{"formula": "tetragonal MgRuSi", "sg": "P4/nmm, #129", "xc": "a learned potential, quasi-harmonic to first order, on a structure that the potential relaxed and DFT didn't", "mean linear thermal expansion at 300 K by a learned potential [10⁻⁶/K]": 8.3, "mean linear thermal expansion from 300 to 1000 K by a learned potential [10⁻⁶/K]": 9.0, "mean Grüneisen parameter at 300 K by a learned potential": 1.24, "thermal pressure coefficient at 300 K by a learned potential [MPa/K]": 2.76, "thermal expansion along a at 300 K by a learned potential [10⁻⁶/K]": 7.4, "thermal expansion along b at 300 K by a learned potential [10⁻⁶/K]": 7.4}